DFT results

optB88-vdW run on CuPo [F-43m] finished: D(E) averaged from about 0.2 eV below to about 0.2 eV above EF = 0.837 states/eV per atom, average electron speed at the Fermi level = 5.645 10⁵ m/s, Hill-averaged shear modulus GH = 3.82 GPa, Young's modulus (Voigt–Reuss–Hill average) = 11.14 GPa, elastic modulus C11 = 47.62 GPa, elastic modulus C12 = 44.52 GPa
DFT-HSE06 run on SrLaAgSe3 [C2/m] finished: shortest center-to-vertex distance in the Ag coordination polyhedron = 2.690 Å, distance from silver to the furthest atom in its first coordination sphere = 2.776 Å